DFT results

crystal  symmetry  system  theory  theoretical bandgap [eV]  experiment
CuHgSbTeSe2  Cmc2_1, #36  -  r²SCAN+rVV10  0.00  -
Fe7Rh2Ga  P4/mmm  -  r²SCAN  0.00  -
NaF  P63/mmc  -  HSE06  8.36  NaF (phase not stated): band gap 11.5 eV (approximate, exciton absorption not clearly separated, optical absorption)
Li4MnO4F  I-4, #82  -  HSE06  3.74  -
LiTiPtGa  F-43m  start: r²SCAN  GW (G0W0 from r²SCAN)  1.38  -
V8O7Cl2  P-3m1, #164  -  r²SCAN+rVV10  1.68  -
Ca7Pt3  P6_3mc, #186  -  PBE  0.00  -
AuTe2Br  Cmcm  -  HSE06  0.55  -
CsLaCo2O6  Fm-3m, #225  -  r²SCAN  0.00  -
actinium oxyfluoride  P4/nmm, #129  -  HSE06  5.46  -
LiAuS  Cmme, #67  -  HSE06  2.03  -
Rb2MgF6  P2/m, #10  -  PBE0  4.99  -
double perovskite Ba2YbTaO6  -  -  HSE06  4.91  -
ZnScGaO4  R3m, #160  -  HSE06  4.25  -
TaNiAl  Pnma, #62  -  r²SCAN  0.00  -
Ba2Cu2ThSe5  C2/m, #12  -  HSE06  1.38  -